[rVV10] LiTlCl4 (C2/m, No. 12): electron band mass = 0.45 m₀
[r2SCAN+rVV10] hexagonal GeSb4Te7 (P-3m1), Ni substituting for Ge, 1 in 4: net spin magnetisation per cell = 2 Bohr magnetons, largest local magnetic moment (spin contribution) = 1.206 Bohr magnetons
[r2SCAN meta-GGA] NbRu3Co2Al4 (P4mm, No. 99), neutral V_Al (site 3 of 4), relative to the pure elements, supercell of 40 atoms: formation enthalpy = 3.67 eV
[HSE12s] LaIr (P6_3/mmc, No. 194): density of states within about 0.4 eV of the Fermi energy = 0.336 states/eV per atom
[DFT (PBEsol)] TaV5C4 (C2/m): density of states within about 0.2 eV of the Fermi energy = 0.570 states/eV per atom, Voigt–Reuss–Hill shear modulus = 132.4 GPa, isotropic Young's modulus in the Voigt–Reuss–Hill (VRH) scheme = 337.0 GPa, polycrystalline Poisson's ratio ν (Hill average) = 0.273, polycrystalline longitudinal elastic wave velocity v_l = 7.491 km/s, aggregate shear-wave velocity V_S = 4.185 km/s
[SCAN+rVV10] AgZn4 (I4/m, No. 87), (110) face, 13.0 Å thick film: computed energy gap = 0.00 eV
[HSE06 hybrid DFT] Sc2SiS (Cmcm), neutral Si interstitial, 32-atom cell, from the pure elements (remark: doubtful: it includes the strain energy of another functional's geometry): formation enthalpy = 4.35 eV
[DFT-LDA] Rb2KTeH (P4/mmm, No. 123), neutral V_H, relative to the pure elements, supercell of 40 atoms (remark: doubtful: it includes the strain energy of another functional's geometry): formation enthalpy = 1.27 eV